With transition-state theory on ωB97M-V//r²SCAN+rVV10, we obtain for the reaction N-H* + Ru(EtCp)2 → N-Ru(EtCp)* + EtCpH (Ru(EtCp)2 = bis(ethylcyclopentadienyl)ruthenium) on β-Si3N4(0001) with 6.0 Si-H/nm² and 6.0 NH/nm² (lateral cell area 1.50 nm², under 10 Pa of gas) (remark: r2SCAN+rVV10 missed its lab check on sticking probabilities; other bonds change too; with estimated vibrations) a common logarithm of the net per-site reaction rate in s⁻¹ at 150 °C, competition from other reactions ignored of -32.4, a common logarithm of the net per-site reaction rate in s⁻¹ at 250 °C, competition from other reactions ignored of -26.4, a common logarithm of the net per-site reaction rate in s⁻¹ at 350 °C, competition from other reactions ignored of -22.3 and a common logarithm of the net per-site reaction rate in s⁻¹ at 450 °C, competition from other reactions ignored of -19.3.

Calculations on HfCl4 adsorbed on a full inhibitor layer of FC6H4NH2 (bound by FC6H4NH2 + OH* → C6H5NF* + H2O; 3.3 per nm²) on amorphous HfO2 with 6.7 OH per nm² (1.19 nm² cell, gas at 10 Pa) with transition-state theory on r²SCAN+rVV10 (remark: not checked against measurements; it binds more strongly between the inhibitors; one patch of a glass that a learned potential made; rates may be too high at low temperature; with estimated vibrations) yield a log10 θeq of the intact molecule at 250 °C, neglecting reactions of -6.9.